{"compound": "bare W(110) slab", "system": "reaction Ru(EtCp)2 → C14H17Ru* + H* (by C-H scission; Ru(EtCp)2 = bis(ethylcyclopentadienyl)ruthenium) at a full inhibitor layer of bis(dimethylamino)dimethylsilane (bound by SiMe2(NMe2)2 → SiC4H12N* + C2H6N*; 1.3 per nm²), simulation cell cross-section 1.48 nm²", "method": "optB88-vdW//r2SCAN+rVV10", "remark": "not checked against measurements; the inhibitors move aside, over an unknown barrier", "ΔE, separated reactants → adsorbed products [eV]": -0.15}
{"compound": "the reaction SiC* → C* + Si* on Al-terminated Al3Ti(110)", "method": "RPBE//rev-vdW-DF2", "remark": "not checked against measurements", "reaction energy with each species adsorbed separately [eV]": 0.63}
{"compound": "conversion of the ring species cyclo[CCCH₂CH₂CHCHCHCH₂]* to cyclo[CCCH₂CH₂CCHCHCH₂]* with release of H* onto Rh(211)", "method": "optB88-vdW//rev-vdW-DF2", "remark": "not checked against measurements", "reaction energy with each species adsorbed separately [eV]": 0.42}
{"compound": "reaction 2 NH2* → NH3* + NH* on Hf/N-terminated HfN(100)", "method": "optB88-vdW//rev-vdW-DF2", "remark": "not checked against measurements; the program warned about an electronic state", "reaction energy with each species adsorbed separately [eV]": 1.06}
{"compound": "*SiCl₂CH₃ → *SiClCH₃ + *Cl on the Co/Si-terminated CoSi(100) facet", "method": "rev-vdW-DF2", "remark": "not checked against measurements", "reaction energy with each species adsorbed separately [eV]": 0.03}
{"compound": "Si₂H₆* → SiH₃SiH₂* + H* on Mo(110) precovered with 10.7 O/nm²", "system": "cell cross-section 1.12 nm^2", "method": "RPBE//rev-vdW-DF2", "remark": "not checked against measurements; the layer rearranges into a higher form than its reference, and a lower one may exist; an adsorbate has partly split; an adsorbed state may be short-lived; it may split as it lands; the layer rearranges into a lower form than its reference; the layer has a lower arrangement that the search missed", "reaction energy with each species adsorbed separately [eV]": -1.08}
{"compound": "(2×1) Si₀.₅Ge₀.₅(100) with one chlorine atom chemisorbed on each atom of the surface dimers", "system": "etch step (*Ge)SiCl3 + *Ge-Cl → *Ge-*Ge + SiCl4(g), where the two that stay were already bonded before the step (SiCl4 leaving, with a neighbour's Cl; once the site has reacted with 2 HCl), four-coordinate Si site, Si-Cl = 2.03/2.03/2.04 Å and Si-Ge = 2.43 Å in the initial state, 2.43 Å bond dissociates, 1.22 nm² periodic cell", "method": "r2SCAN+rVV10", "remark": "this method missed its lab check on desorption; includes the strain of a crowded layer; may include the relief of strain in an etched pit; one random arrangement of the alloy", "reaction energy (products separated) [eV]": 0.75}
{"compound": "α-cristobalite SiO2(101) with 4.9 single silanols per nm²", "system": "reaction O-Hf(C5H5)(NMe2)2* + H → O-Hf(C5H5)(NMe2)* + HNMe2 (ligand's removal by a hydrogen atom; following O-H* + HfCp(NMe2)3 → O-Hf(C5H5)(NMe2)2* + HNMe2; the grafted Hf is bonded to one O of the surface), 1.63 nm² cell", "method": "RPBE//r2SCAN+rVV10", "remark": "not checked against measurements; other bonds change too", "reaction energy from separated reactants to separated products [eV]": -0.84, "reaction energy ΔE, separated reactants → adsorbed products (before desorption) [eV]": -0.97, "desorption energy of the gaseous product [eV]": 0.14}
{"compound": "clean TiN (100) facet", "system": "reaction BuCN → C5H8N* + H* (by C-H scission, with the H going to the surface's N; BuCN = pentanenitrile), simulation cell cross-section 1.16 nm²", "method": "RPBE//r2SCAN+rVV10", "remark": "not checked against measurements", "ΔE, separated reactants → adsorbed products [eV]": 0.84}
{"compound": "hydrogenation of the surface acac ligand to Hacac* by CH₃OH*, leaving CH₃O*, on Ru(101̄1)", "system": "Hacac: acetylacetone (enol), acac: acetylacetonate", "method": "RPBE//rev-vdW-DF2", "remark": "not checked against measurements", "reaction energy with each species adsorbed separately [eV]": 0.03}
{"compound": "amorphous Hf2Si2O5N2", "system": "reaction Hf-O + H2O → Hf-OH + H-O of one molecule with one Hf-O bond, mean over 3 typical bonds", "method": "rev-vdW-DF2 on r2SCAN+rVV10 geometries", "remark": "the same calculation in r2SCAN+rVV10 missed its lab check on reaction energies; a learned potential made the glass; the search is unsure in glasses with a metal; many such bonds gave no path; at some sites the attacked bond doesn't fully break", "energy of reaction from the separated gas molecule and glass, negative when energetically favored [eV]": 0.56}
{"compound": "formation of Al(N(CH₃)₂)2* and (Cp)* from Al(N(CH₃)₂)2(Cp)* on IrAl(110) terminated by both Al and Ir atoms", "method": "optB88-vdW//rev-vdW-DF2", "remark": "this method puts whole depositions too far uphill", "reaction energy with each species adsorbed separately [eV]": -0.58}
{"compound": "amorphous HfO2 with 6.7 OH per nm²", "system": "reaction [C5H7O2]* + HfI4 → I* + [C5H7O2]HfI3* at a full inhibitor layer of acetylacetone (enol) (bound by Hacac + OH* → C5H7O2* + H2O; 3.3 per nm²), less one molecule per cell,, 1.19 nm² cell", "method": "ωB97M-V//r2SCAN+rVV10", "remark": "not checked against measurements; one patch of a glass that a learned potential made", "ΔE, separated reactants → adsorbed products [eV]": -0.20}
{"compound": "non-crystalline SiC hydrogenated to 42 at.% H (cell formula Si₄₀C₄₄H₆₀)", "system": "reaction Si-C + NH3 → Si-NH2 + H-C of one molecule with one Si-C bond, at a representative 1.91 Å Si–C bond, with the attacked Si coordinated by 4 C, and the leaving C by 1 H and 3 Si at 107°, 111° and 115° to that bond", "method": "rev-vdW-DF2 on r2SCAN+rVV10 geometries", "remark": "the same calculation in r2SCAN+rVV10 missed its lab check on reaction energies; the glass is a bond-switching model; other bonds change too", "energy of reaction from the separated gas molecule and glass, negative when energetically favored [eV]": 2.48}
{"compound": "the reaction CH2* → CH* + H* on Al/Rh-terminated RhAl(110)", "method": "rev-vdW-DF2", "remark": "not checked against measurements", "reaction energy with each species adsorbed separately [eV]": -0.01}
{"compound": "LaAlO₃ (amorphous)", "system": "reaction La-O + HF → La-F + H-O of one molecule with one La-O bond, at a representative 2.5 Å La–O bond, with the attacked La coordinated by 6 O, and the leaving O by 1 Al and 3 La at 94°, 98° and 141° to that bond", "method": "r2SCAN on r2SCAN+rVV10 geometries", "remark": "the same calculation in r2SCAN+rVV10 missed its lab check on reaction energies; a learned potential made the glass; other bonds change too; the search is unsure in glasses with a metal; the molecule falls apart with no barrier", "energy of reaction from the separated gas molecule and glass, negative when energetically favored [eV]": -1.05}
{"compound": "H₂(ads) → 2 H(ads) on Ir(111) covered with 2.9 CH₂CHCH₂ nm⁻²", "system": "cell cross-section 1.03 nm^2", "method": "r2SCAN+rVV10//rev-vdW-DF2", "remark": "not checked against measurements", "reaction energy with each species adsorbed separately [eV]": -1.23}
{"compound": "bare amorphous Al2O3", "system": "reaction HfCl4 → HfCl3* + Cl*, 1.11 nm² cell", "method": "r2SCAN+rVV10", "remark": "not checked against measurements; one patch of a glass that a learned potential made", "ΔE, separated reactants → adsorbed products [eV]": -3.25}
{"compound": "elementary step Al(C₂H₅)F* → AlF* + C₂H₅* on CoAl(110) with mixed Al/Co termination", "method": "optB88-vdW//rev-vdW-DF2", "remark": "this method puts whole depositions too far uphill", "reaction energy with each species adsorbed separately [eV]": -0.06}
{"compound": "the reaction Si2H6* → 2 SiH3* on Si-terminated tetragonal MoSi2(112) precovered with 7.3 O per nm²", "system": "1.24 nm² cell", "method": "r2SCAN+rVV10//rev-vdW-DF2", "remark": "not checked against measurements; the surface itself rearranges; the layer rearranges into a lower form than its reference; the layer has a lower arrangement that the search missed; may include a further rebuilding of the surface", "reaction energy with each species adsorbed separately [eV]": -1.67}
{"compound": "otherwise H-terminated 4H-SiC(0001) with bilayer steps", "system": "reaction SiHCl(g) → SiHCl* (addition to dangling bonds; the Si atom bridges the two sites) at an atom of a step's edge and a top atom bonded to it (bare C and bare Si), periodic surface cell, 2.62 nm²", "method": "RPBE//r2SCAN+rVV10", "remark": "not checked against measurements", "reaction energy from separated reactants to product [eV]": -2.20}
{"compound": "amorphous RuO₂ film on Ru(0001) bearing 3.8 OH/nm² (model of the native oxide on Ru)", "system": "reaction MoOCl4 → MoCl4* + O*, simulation cell cross-section 1.57 nm²", "method": "rev-vdW-DF2//r2SCAN+rVV10", "remark": "not checked against measurements; its electronic state is in doubt; one patch of a glass that a learned potential made; the product is barely a minimum; the reference surface relaxed to a lower form; the surface rearranged as it relaxed", "ΔE, separated reactants → adsorbed products [eV]": -1.01}
{"compound": "Cl-covered Ge(001)-2×1", "system": "reaction SiCl2(g) + Cl* → SiCl3* (insertion in a surface bond) at a surface Sn atom next to Ge, 2.56 nm² cell", "method": "rev-vdW-DF2//r2SCAN+rVV10", "remark": "not checked against measurements", "reaction energy from separated reactants to product [eV]": -1.84}
{"compound": "clean Si(001)-(2×1) under +3.0% biaxial strain", "system": "reaction Ga (adatom) + Si (top layer) → Ga (top layer) + Si (adatom) (an adatom's exchange into the top layer), periodic surface cell, 2.51 nm²", "method": "HSE06-D3(BJ)//r2SCAN+rVV10", "remark": "not checked against measurements; a bare dimer is flat rather than buckled in some state; on this stretched face a flat dimer may be lower", "energy of reaction [eV]": 0.03}